Simulation summary

## Mn2PtAl (space group I4/mmm)
DFT-r2SCAN results
largest atomic moment: 3.80 μB
magnetisation: 0.00 T
size of the spin polarisation at Fermi level: 0.0 %
lead of parallel spins over the best other order: -62 meV per magnetic atom

## NaReO₃ (space group Pm3̄m)
r2SCAN+rVV10 results
remark: the magnetic order is undecided
largest atomic moment: 0.16 μB
magnetisation: 0.00 T
size of the spin polarisation at Fermi level: 0.0 %
lead of parallel spins over the best other order: 0.0 meV per magnetic atom

## Li2CrP2 (space group P63/mmc)
DFT-r2SCAN results
largest atomic moment: 1.91 μB
magnetisation: 0.00 T
size of the spin polarisation at Fermi level: 0.0 %
lead of parallel spins over the best other order: -74 meV per magnetic atom

## CsCo₂P₂ (space group I4/mmm)
DFT-r2SCAN results
remark: the magnetic order is undecided
largest atomic moment: 0.30 μB
magnetisation: 0.00 T
size of the spin polarisation at Fermi level: 0.0 %
lead of parallel spins over the best other order: -1 meV per magnetic atom